First-principles data

Calculations on monoclinic V2O5 (space group P2_1/m) with r²SCAN+rVV10 yield a layer thickness between outermost nuclei of 7.01 Å, a layer spacing in the crystal of 7.04 Å and a shortest contact between layers of 2.83 Å. With r²SCAN+rVV10, we obtain for NiSbSe4 (space group P2/m) a layer thickness between outermost nuclei of 3.07 Å, a layer spacing in the crystal of 5.94 Å and a shortest contact between layers of 3.44 Å. With r²SCAN+rVV10, we obtain for monoclinic SbAs2P (space group Pm) a layer thickness between outermost nuclei of 1.86 Å, a layer spacing in the crystal of 4.23 Å and a shortest contact between layers of 3.31 Å. With r²SCAN+rVV10, we obtain for TlOsO3 (space group R-3) a layer thickness between outermost nuclei of 5.06 Å, a layer strain when freed of -0.6 %, a layer spacing in the crystal of 6.65 Å and a shortest contact between layers of 3.47 Å.